With DFT-r2SCAN, we obtain for Bi4Cu3V2O14 in P-1, #2 a formation energy of -1.6 eV per atom.